Task: estimate the BEEF-vdW result for the (010) surface of BaN3Cl (P21/m) (8.9 Å film).
Answer: E_vac − E_VBM 6.0 eV

Q: What does rVV10 give for an isolated sheet of monoclinic ordered MoSe1.5Te0.5 (C2/m) (layer count 2)?
A: The E_vac − E_VBM is 4.7 eV.